{"formula": "monoclinic In2Al4Sb3As3", "sg": "Cm", "xc": "DFT-r2SCAN", "mean distance from the Sb site to its 4 nearest neighbours [Å]": 2.711}
{"formula": "monoclinic GaAl3Sb4", "sg": "Cc", "xc": "DFT-r2SCAN", "mean distance from the Sb site to its 4 nearest neighbours [Å]": 2.673}
{"formula": "monoclinic AuSb4", "sg": "C2/c", "xc": "DFT-r2SCAN", "mean distance from the Sb site to its 4 nearest neighbours [Å]": 2.941}
{"formula": "monoclinic InAlGa2Sb4", "sg": "Cm", "xc": "DFT-PBE", "mean distance from the Sb site to its 4 nearest neighbours [Å]": 2.740}
{"formula": "monoclinic SbGa4PAs4", "sg": "Cm", "xc": "DFT-PBE", "mean distance from the Sb site to its 4 nearest neighbours [Å]": 2.806}
{"formula": "monoclinic In4AlSb5", "sg": "Cm", "xc": "DFT-PBEsol", "mean distance from the Sb site to its 4 nearest neighbours [Å]": 2.793}
{"formula": "tetragonal SbO2Br", "sg": "P4/mmm", "xc": "DFT-PBE", "remark": "doubtful", "mean distance from the Sb site to its 4 nearest neighbours [Å]": 1.941}
{"formula": "monoclinic GaAlSb2", "sg": "P2/m", "xc": "DFT-PBEsol", "mean distance from the Sb site to its 4 nearest neighbours [Å]": 2.713}